We ran HISS on cubic Hf3N4 (space group I-43d) (+3% uniaxial strain along [110]) and found that its lowest zone-center optical phonon frequency (negative if imaginary) is 89.44 cm⁻¹.

We ran PBEsol on Cd2Be4S3Se3 (space group P3m1) and found that its lowest zone-center optical phonon frequency (negative if imaginary) is 34.10 cm⁻¹.

We ran r2SCAN on CaLaAsTe (space group R3m, #160) and found that its lowest zone-center optical phonon frequency (negative if imaginary) is 91.01 cm⁻¹, its average electronic part of the relative permittivity is 8.512 and its orientationally averaged refractive index in the long-wavelength limit is 2.917.

When K2ZnZrS4 (space group P2/m, #10) is calculated with PET-MAD-S 1.6 (machine-learned potential), the lowest zone-center optical phonon frequency (negative if imaginary) is 30.02 cm⁻¹.

When infinite-layer SrCuO2 (space group P4/mmm, #123) ((001) biaxial strain, ε = +0.8%) is calculated with HSE06, the lowest zone-center optical phonon frequency (negative if imaginary) is 146.9 cm⁻¹.

When PtSeBr2 (space group P21/m, #11) (constrained to the PtTeBr2 lattice) is calculated with r²SCAN+rVV10, the lowest zone-center optical phonon frequency (negative if imaginary) is 33.63 cm⁻¹.

When PbMg3SSe3 (space group Pmm2, #25) is calculated with PET-OMat-S (machine-learned potential), the lowest zone-center optical phonon frequency (negative if imaginary) is 33.78 cm⁻¹.

We ran PET-OMAD-S (machine-learned potential) on TaW2Mo5 (space group I4/mmm, #139) and found that its lowest zone-center optical phonon frequency (negative if imaginary) is 117.5 cm⁻¹.